Formula; System; Functional; Remark; (+1/-1) charge transition level above the a-In2O3 VBM [eV]
In on Hf's site near the interface of amorphous HfO2 on amorphous In2O3; 0.4 Å into the amorphous HfO2 from interface 1, at a site bonded to 6 O; HISS; "one site in one model; involves a charge at which the stack's own anions bond to each other; not converged with the cell's size; the same calculation in HSE06 missed its lab check"; 2.01